Simulation summary

Within DFT-r2SCAN, KCd$_4$P$_3$ in R$\bar{3}$m is found to have a density-of-states mass of the electrons of 0.10 mₑ, an electron mass in the lightest direction of 0.07 mₑ, an electron mass in the heaviest direction of 0.33 mₑ, an electrons' distance to the next band at their edge of 0.78 eV, a density-of-states mass of the holes of 0.96 mₑ and a hole mass in the lightest direction of 0.35 mₑ.